Computed values

a shorted capacitor of tetragonal (P4mm) BaTiO3 (001) between Pt(001) electrodes, 17 cation planes thick, ending in TiO2, at -3% biaxial strain, fcc Pt strained to fit the film, abrupt single-domain model, at the interface that the polarization points away from
functional: r²SCAN+rVV10
remark: not checked against measurements
areal density of contacts from the film's O to the electrode's Pt: 13.5 per nm²
shortest length of contacts from the film's O to the electrode's Pt: 2.13 Å
mean length of contacts from the film's O to the electrode's Pt: 2.13 Å
areal density of contacts from the film's Ti to the electrode's Pt: 27.0 per nm²
shortest length of contacts from the film's Ti to the electrode's Pt: 2.96 Å
mean length of contacts from the film's Ti to the electrode's Pt: 2.96 Å

tetragonal PbTiO3(001) thin film (space group P4mm) with platinum (001) top and bottom electrodes shorted together, 17 cation planes thick, ending in TiO2, fcc Pt strained to fit the film, abrupt single-domain model, with Zr in place of all the outermost cations at its top interface, polarized toward the top interface, at the interface that the polarization points away from
functional: r²SCAN+rVV10
remark: not checked against measurements
areal density of contacts from the film's O to the electrode's Pt: 13.3 per nm²
shortest length of contacts from the film's O to the electrode's Pt: 2.05 Å
mean length of contacts from the film's O to the electrode's Pt: 2.05 Å
areal density of contacts from the film's Ti to the electrode's Pt: 26.6 per nm²
shortest length of contacts from the film's Ti to the electrode's Pt: 3.07 Å
mean length of contacts from the film's Ti to the electrode's Pt: 3.07 Å